Simulation summary

At the ωB97M-V//ωB97X-D3(BJ) level, the gas-phase ion-pair formation e⁻ + SnCl3(NEt2) → SnCl3⁻ + NEt2⁺ (rearranged) + e⁻ (remark: not checked against measurements) shows a thermochemical threshold energy at 0 K of 3.54 eV.

According to ωB97M-V//ωB97X-D3(BJ), the gas-phase dissociative ionization e⁻ + GaH2(NEt2) → GaH(NEt2) + H⁺ + 2 e⁻ (remark: not checked against measurements) has a thermochemical threshold energy at 0 K of 16.92 eV.

According to PBE0-D3(BJ)//ωB97X-D3(BJ), the gas-phase dissociative ionization e⁻ + SnF4(NCMe) → SnF4⁺ + MeCN + 2 e⁻ (NCMe: acetonitrile) (remark: not checked against measurements) has a thermochemical threshold energy at 0 K of 14.60 eV.

At the ωB97M-V//ωB97X-D3(BJ) level, the gas-phase dissociative electron attachment e⁻ + SiPhCl3 → SiPhCl2⁻ + Cl (remark: not checked against measurements) shows a thermochemical threshold energy at 0 K of 2.36 eV.

According to ωB97M-V//ωB97X-D3(BJ), the electron-impact fragmentation of ClNO gas into the cation NCl⁺ and the atomic anion O⁻ (remark: not checked against measurements) has a thermochemical threshold energy at 0 K of 14.61 eV.

According to B2GP-PLYP-D3(BJ)//ωB97X-D3(BJ), the gas-phase dissociative ionization e⁻ + TaCl3(NMe2) → TaCl2(NMe2) + Cl⁺ + 2 e⁻ (remark: not checked against measurements; a ground state's spin is unsure) has a thermochemical threshold energy at 0 K of 17.54 eV.

At the r2SCAN-D4//ωB97X-D3(BJ) level, the gas-phase ion-pair formation e⁻ + MoCpBr → MoCp⁺ + Br⁻ + e⁻ (remark: not checked against measurements) shows a thermochemical threshold energy at 0 K of 7.28 eV.

At the ωB97M-V//ωB97X-D3(BJ) level, the dissociation of an isolated CF₂Br molecule into CF₂ and Br⁻ upon capture of a free electron (remark: not checked against measurements) shows a thermochemical threshold energy at 0 K of -1.96 eV.

At the B2GP-PLYP-D3(BJ)//ωB97X-D3(BJ) level, the CFBr⁻ + Br dissociation channel of electron attachment to an isolated CFBr₂ molecule (remark: not checked against measurements) shows a thermochemical threshold energy at 0 K of 0.61 eV.

At the ωB97M-V//ωB97X-D3(BJ) level, electron ionization of gaseous BH(NH₂) with neutral loss of BH to leave NH₂⁺ and 2 free electrons (remark: not checked against measurements) shows a thermochemical threshold energy at 0 K of 16.11 eV.

At the B2GP-PLYP-D3(BJ)//ωB97X-D3(BJ) level, the gas-phase dissociative electron attachment e⁻ + Hf(NH2)2(NMe2) → Hf(NH2)(NMe2)⁻ + NH2 (remark: not checked against measurements) shows a thermochemical threshold energy at 0 K of 4.25 eV.

According to PBE0-D3(BJ)//ωB97X-D3(BJ), the gas-phase electron-impact dissociative ionization InI₂ + e⁻ → I⁺ + InI + 2e⁻ (remark: not checked against measurements) has a thermochemical threshold energy at 0 K of 11.48 eV.

At the PBE0-D3(BJ)//ωB97X-D3(BJ) level, the TiCl(OH)₂⁻ + Cl dissociation channel of electron attachment to an isolated TiCl₂(OH)₂ molecule (remark: not checked against measurements; a ground state's spin is unsure) shows a thermochemical threshold energy at 0 K of 3.36 eV.

According to CCSD(T)//ωB97X-D3(BJ), the gas-phase dissociative ionization e⁻ + AlH(OtBu) → Al(OtBu)⁺ + H + 2 e⁻ (remark: not checked against measurements) has a thermochemical threshold energy at 0 K of 9.93 eV.

According to B2GP-PLYP-D3(BJ)//ωB97X-D3(BJ), the gas-phase dissociative electron attachment e⁻ + C6F6 → C6F5 + F⁻ (parent molecule: hexafluorobenzene) (remark: not checked against measurements) has a thermochemical threshold energy at 0 K of 1.86 eV.

At the ωB97M-V//ωB97X-D3(BJ) level, the gas-phase dissociative ionization e⁻ + PPhCl2 → PCl2 + Ph⁺ + 2 e⁻ (remark: not checked against measurements) shows a thermochemical threshold energy at 0 K of 11.53 eV.

According to r2SCAN-D4//ωB97X-D3(BJ), the SOBr⁻ + Br dissociation channel of electron attachment to an isolated SOBr₂ molecule (remark: not checked against measurements; a ground state's spin is unsure) has a thermochemical threshold energy at 0 K of -0.23 eV.

At the B2GP-PLYP-D3(BJ)//ωB97X-D3(BJ) level, the gas-phase dissociative ionization e⁻ + SiMe3(OMe) → SiMe3⁺ + OCH3 + 2 e⁻ (remark: not checked against measurements) shows a thermochemical threshold energy at 0 K of 11.19 eV.

At the PBE0-D3(BJ)//ωB97X-D3(BJ) level, the CFBrI⁻ + F dissociation channel of electron attachment to an isolated CF₂BrI molecule (remark: not checked against measurements) shows a thermochemical threshold energy at 0 K of 2.36 eV.

According to CCSD(T)//ωB97X-D3(BJ), the gas-phase dissociative ionization e⁻ + SnH3Et → SnH3 + C2H5⁺ + 2 e⁻ (remark: not checked against measurements) has a thermochemical threshold energy at 0 K of 10.86 eV.

According to PBE0-D3(BJ)//ωB97X-D3(BJ), the process TeCl(g) + e⁻ → Te⁺(g) + Cl(g) + 2e⁻ (remark: not checked against measurements) has a thermochemical threshold energy at 0 K of 11.71 eV.

According to PBE0-D3(BJ)//ωB97X-D3(BJ), WCl₂⁺ formation from gas-phase WFCl₂ (e⁻ + WFCl₂ → WCl₂⁺ + F + 2e⁻) (remark: not checked against measurements) has a thermochemical threshold energy at 0 K of 13.64 eV.

According to B2GP-PLYP-D3(BJ)//ωB97X-D3(BJ), the gas-phase dissociative electron attachment e⁻ + WF6(NMe3) → WF5(NMe3) + F⁻ (remark: not checked against measurements) has a thermochemical threshold energy at 0 K of 0.39 eV.

At the B2GP-PLYP-D3(BJ)//ωB97X-D3(BJ) level, dissociative electron ionisation of an isolated Co(CO)₂(NO)(NH₃) molecule into Co(CO)₂(NH₃)⁺, neutral NO and 2 outgoing electrons (remark: not checked against measurements) shows a thermochemical threshold energy at 0 K of 7.50 eV.

At the ωB97M-V//ωB97X-D3(BJ) level, the gas-phase dissociative electron attachment e⁻ + SiMe3(tBu) → SiMe2(tBu)⁻ + CH3 (remark: not checked against measurements) shows a thermochemical threshold energy at 0 K of 2.97 eV.

At the PBE0-D3(BJ)//ωB97X-D3(BJ) level, the gas-phase dissociative electron attachment e⁻ + SnMe(NMe2)2 → SnMe(NMe2) + NMe2⁻ (remark: not checked against measurements) shows a thermochemical threshold energy at 0 K of 0.62 eV.

According to ωB97M-V//ωB97X-D3(BJ), the gas-phase dissociative electron attachment e⁻ + InEt(hmds) → InEt + hmds⁻ (hmds: bis(trimethylsilyl)amido) (remark: not checked against measurements) has a thermochemical threshold energy at 0 K of -0.48 eV.

At the CCSD(T)//ωB97X-D3(BJ) level, the gas-phase dissociative electron attachment e⁻ + Ru(PMe3) → Ru⁻ + PMe3 (remark: not checked against measurements; an atom's spin-orbit lowering may be too small) shows a thermochemical threshold energy at 0 K of 0.59 eV.

At the ωB97M-V//ωB97X-D3(BJ) level, the gas-phase dissociative ionization e⁻ + PMe3 → PMe2⁺ + CH3 + 2 e⁻ (remark: not checked against measurements) shows a thermochemical threshold energy at 0 K of 10.92 eV.

At the B2GP-PLYP-D3(BJ)//ωB97X-D3(BJ) level, the gas-phase dissociative electron attachment e⁻ + TaCl4(OSiMe3) → TaCl4 + OSiMe3⁻ (remark: not checked against measurements) shows a thermochemical threshold energy at 0 K of 2.22 eV.

According to ωB97M-V//ωB97X-D3(BJ), dissociative electron attachment to gas-phase AsH₂(NCO) forming NCO⁻ and AsH₂ (remark: not checked against measurements) has a thermochemical threshold energy at 0 K of -0.34 eV.

At the PBE0-D3(BJ)//ωB97X-D3(BJ) level, dissociative electron ionisation of an isolated Ru(O₂CH)₃ molecule into Ru(O₂CH)₂⁺, neutral O₂CH and 2 outgoing electrons (remark: not checked against measurements) shows a thermochemical threshold energy at 0 K of 11.66 eV.